Compound & Method & Remark & Result \\
\hline
2D heterostructure WSTe/MoSSe & r²SCAN+rVV10 & - & binding energy 18.34 meV/Å²; spacing 3.754 Å; interface dipole -0.116 eV \\
MAX-phase Zr$_{2}$InN(0001) deposited on rhombohedral Bi$_{2}$Se$_{3}$(0001) & r²SCAN+rVV10 & this method failed a lab check: work of separation & work of separation 2.93 J/m² \\
orthorhombic ScAlN$_{2}$(110) deposited on cubic Fe(110) & r²SCAN+rVV10 & this method missed its lab check & static permittivity of the film's bulk crystal along the normal 10.3; electronic permittivity of the film's bulk crystal along the normal 5.37 \\
In2Se3-oct on TeO2 & r²SCAN+rVV10 & - & binding energy 13.48 meV/Å²; spacing 3.155 Å; interface dipole 0.064 eV \\